Compound & Symmetry & System & Functional & Remark & Result \\
\hline
θ-Al2O3 & C2/m & Si on Al's site next to Si on Al's site, charge 0, Cs symmetry, atom: the other of the defect's two Si, with 4 O and 1 Si as neighbours & r²SCAN & - & single-atom (Einstein) wavenumber (stiffest axis, with all other atoms held) 558 cm-1; single-atom (Einstein) wavenumber (middle axis, with all other atoms held) 527 cm-1; single-atom (Einstein) wavenumber (softest axis, with all other atoms held) 448 cm-1 \\
amorphous In-Ga-Zn oxide (In:Ga:Zn = 2:3:1) & - & Ga atom (bonded to 5 O at 1.91 to 1.95 Å), defect-free, quenched sample 5 & r²SCAN & such values missed their lab check; a learned potential made the glass & quadrupole coupling C_Q of ⁷¹Ga 11.2 MHz; field-gradient asymmetry η 0.89 \\
amorphous indium-gallium oxide (2:1 In:Ga) & - & O atom (neighbours In at 2.05 Å (which has 6 O), In at 2.08 Å (6 O), In at 2.10 Å (6 O)), defect-free, melt-quenched sample 2, broadened by 1 eV, energy scale aligned to the experimental peak of ZnO & LAK with a full core hole on r2SCAN geometries & not checked against measurements; a learned potential made the glass & peak cross-section of the O K-edge absorption (1st of 4 peaks) 0.77 Mb; peak cross-section of the O K-edge absorption (2nd of 4 peaks) 0.75 Mb; peak cross-section of the O K-edge absorption (3rd of 4 peaks) 0.74 Mb; peak cross-section of the O K-edge absorption (4th of 4 peaks) 0.34 Mb \\
c-BN & - & migration of the S$_\text{N}$–V$_\text{N}$ pair, path: the lowest for long-range travel, charge +2 & r²SCAN & the pair may not be bound; a rival form or path lies close; not checked against measurements & migration barrier at a hydrostatic volume change of -1.5% 7.417 eV; migration barrier at a hydrostatic volume change of +1.5% 7.158 eV; migration barrier at -2% biaxial strain in the (001) plane in the most favourable orientation 6.871 eV; migration barrier at +2% biaxial strain in the (001) plane in the most favourable orientation 6.534 eV; migration barrier at -1% strain under uniaxial stress along [110] in the most favourable orientation 7.217 eV; migration barrier at +1% strain under uniaxial stress along [110] in the most favourable orientation 7.090 eV \\
non-crystalline In–Ga–Zn oxide with [In]:[Ga]:[Zn] = 3:2:1 & - & O atom (neighbours Ga at 1.88 Å (which has 4 O), In at 2.09 Å (6 O), In at 2.28 Å (5 O)), defect-free, melt-quenched sample 5 & LAK ΔSCF on r2SCAN geometries & not checked against measurements; a learned potential made the glass & core-level O 1s binding-energy shift (relative to its element's mean in the defect-free film) -0.08 eV \\
HfO$_{2}$:Al (Pca2₁, 12.5% cation-site substitution, 3.12% of O sites vacant for charge balance) & - & uniform cation-plane-crossing switching path through Pbcm (oxygen crosses), (111) film, ε$_{biax}$ = 0%, one quasirandom Hf$_{28}$Al$_{4}$O$_{62}$ cell & GGA-PBEsol & the same calculation in r2SCAN+rVV10 missed its lab check; a more distorted form of the stress-free polar phase is lower; real films switch at far lower fields & intrinsic coercive field from the path's steepest slope (forward) 19.2 MV/cm; intrinsic coercive field from the path's steepest slope (backward) 17.6 MV/cm \\
β-Ga$_{2}$O$_{3}$ & C2/m & missing oxygen atom paired with a beryllium atom occupying a gallium lattice site, ground-state structure at each charge state q & r²SCAN & not checked against measurements & relaxation volume (charge -1, Fermi level at the valence band top) -2.6 Å³; relaxation volume (charge -1, Fermi level at the conduction band bottom) -9.8 Å³; slope of the formation energy with tensile biaxial strain in the (001) plane (charge -1, Fermi level at the valence band top) 81 meV/%; slope of the formation energy with tensile strain under uniaxial stress along [100] (charge -1, Fermi level at the valence band top) -73 meV/% \\
extra H atom placed interstitially in amorphous In-Ga-Sn-Zn oxide with In:Ga:Sn:Zn = 2:1:1:2 & - & averaged across samples & HSE & a learned potential made the glass; not checked against measurements; the RPA puts such levels lower in energy; some of its traps are shallow in r2SCAN, and may ionise in a larger cell & transition level below conduction band (+1/-1, between each charge's most stable site) -0.72 eV \\
InP & - & missing phosphorus atom paired with a selenium atom occupying a phosphorus lattice site, charge +1, spin 1/2, about C1 symmetry, nucleus: Se with 4 In at 2.67 to 3.10 Å, part of the defect, 6.17 Å from the atom with the most spin & HSE & this charge is never the stable one & net spin on the atom (in its Voronoi cell) 0.017 electrons; net s spin on the atom (in its PAW sphere) 0.004 electrons; net p spin on the atom (in its PAW sphere) 0.005 electrons \\
clean GaAs(111)A-2×2 & - & reaction P2(g) → P2* (adsorption of a growth species), 1.66 nm² cell & HSE06-D3(BJ)//r2SCAN+rVV10 & not checked against measurements & adsorption energy (negative if bound) -1.16 eV \\
C in place of O with additional H near the interface of amorphous SiO$_{2}$ atop amorphous InGaZnO$_{4}$ in model 2 & - & at a depth of 1.9 Å in amorphous InGaZnO$_{4}$ from interface 1 & HISS & one site in one model; includes a wider rearrangement of the stack; an unsure charge correction; not checked against measurements & binding energy (positive if bound) relative to a free H atom (charge +4 before and after) 1.04 eV \\
In$_{2}$O$_{3}$ (amorphous) & - & In atom (neighbours O at 2.02, 2.06, 2.06, 2.15 and 2.47 Å; nearest metal In at 3.31 Å; 3.27 Å from the defect) at interstitial H (charge +1; as a hydroxyl; nearest metals In at 2.6 Å, In at 2.7 Å, In at 3.1 Å, In at 3.3 Å and In at 3.4 Å) & LAK on r2SCAN geometries & such values missed their lab check, which had only other elements; a learned potential made the glass; includes a lasting rearrangement of the glass & quadrupole coupling C_Q of ¹¹⁵In 246 MHz; field-gradient asymmetry η 0.82 \\
reaction Al(C2H5)3Cl* + ZrCp2Cl* → Zr(C2H5)Cp2Cl* + Al(C2H5)2Cl* on Al-terminated D023-ZrAl3(110) & - & - & optB88-vdW//rev-vdW-DF2 & the same calculation in rev-vdW-DF2 missed its lab check; the path's real top is probably higher; only an estimate, as no saddle converged & activation barrier from the separately adsorbed reactants 1.10 eV \\
α-quartz SiO2 & P3221 & Ge on Si's site next to interstitial Li, charge 0, spin 1/2, about C1 symmetry, nucleus: O with 1 Si at 1.60 Å and 1 Ge at 1.78 Å, 1.78 Å from the atom with the most spin & PBEsol on HSE06 geometries & this charge is never the stable one & isotropic ¹⁷O hyperfine coupling a -71.6 MHz; axial ¹⁷O hyperfine coupling b (A∥ = a + 2b) -11.5 MHz; quadrupole coupling eQVzz/h of ¹⁷O -5.51 MHz; net spin on the atom (in its Voronoi cell) 0.073 electrons \\
Ir(hfac)(CO)2 adsorbed on Ir(211) precovered with 7.7 O per nm² & - & 1.82 nm² cell, hfac: hexafluoroacetylacetonate & RPBE//rev-vdW-DF2 & the same calculation in rev-vdW-DF2 missed its lab check on clean surfaces; an adsorbed state may be short-lived; it binds differently on the clean surface & change in adsorption energy from the clean surface (positive if weaker) 2.65 eV \\
the reaction Rh(CH2CHCH2)3* → Rh(CH2CHCH2)2(CH2CHCH)* + H* on Rh(111) precovered with 1.9 CH2CHCH2 per nm² & - & 1.57 nm² cell & rev-vdW-DF2 & this method missed its lab check on clean surfaces' barriers; the barrier may be far too high, as the path may not begin at the reactant's lowest pose; any barrier to entering the layer is left out & energy of the transition state relative to the gas-phase reactant -0.51 eV \\